DFT results

compound  system  functional  remark  log10 P (P in mol m⁻¹ s⁻¹ Pa⁻¹, dilute gas, 25 °C, median of 5 cells)  log10 P (P in mol m⁻¹ s⁻¹ Pa⁻¹, dilute gas, 200 °C, median of 5 cells)  log10 P (P in mol m⁻¹ s⁻¹ Pa⁻¹, dilute gas, 400 °C, median of 5 cells)
amorphous sp²-bonded BN  one He atom  transition-state theory on rev-vdW-DF2 on r²SCAN+rVV10 geometries  not checked against measurements; the glass is a bond-switching model; uncertain by an order of magnitude or more; a real film may be far more permeable  -29.5  -23.5  -20.5